Computed values

PBEsol+DMFT predicts that Co5PdAl6 (space group Cmmm) (+0.5% uniaxial strain along [010]) has a maximum dynamically screened moment of a d shell in the paramagnetic state of 0.279 μB, a maximum instantaneous local moment of a d shell of 1.343 μB and a quasiparticle mass renormalization of 1.516.
r²SCAN gives MoSnS<sub>2</sub>Se<sub>2</sub> (space group Pm) a calculated band-gap energy of 0.00 eV.
PBEsol predicts that HfCu (space group Pm-3m) has a N(E) within ~0.2 eV of E<sub>F</sub> of 1.436 states/eV per atom, an average electron speed at the Fermi level of 2.621 10⁵ m/s, a Hill shear modulus of 29.42 GPa, an E<sub>VRH</sub> of 82.58 GPa, a second-order elastic constant C<sub>11</sub> of 160.2 GPa and a second-order elastic constant C<sub>12</sub> of 133.5 GPa.
N12 gives Sb3InTe6 (space group R-3m) (R-3m order with 0% unlike pairs) (remark: doubtful: it includes the strain energy of another functional's geometry) an energy relative to the R3m ordering of 0.495 meV atom⁻¹.
vdW-DF gives InKSe (space group Cmcm) (remark: doubtful: it includes the strain energy of another functional's geometry) a formation energy of -0.91 eV/atom.
LDA gives SnPt<sub>5</sub>Sb (space group P4/mmm) (P = 6 GPa) a N(E) within ~0.2 eV of E<sub>F</sub> of 0.428 states/eV per atom.
SevenNet-0 (machine-learned potential) gives FeCoB2 (space group Amm2) a bulk modulus K of 275 GPa.
PBEsol gives OsFe<sub>2</sub>B<sub>3</sub> (space group R32) a second-order elastic constant C<sub>33</sub> of 693.1 GPa, a second-order elastic constant C<sub>44</sub> of 205.9 GPa, a VRH Poisson's ratio of 0.262, a speed of sound (longitudinal, polycrystalline) of 7.379 km s⁻¹, a v<sub>t</sub> (polycrystal) of 4.190 km s⁻¹ and an elastic-constant Debye temperature T<sub>D</sub> of 672.0 K.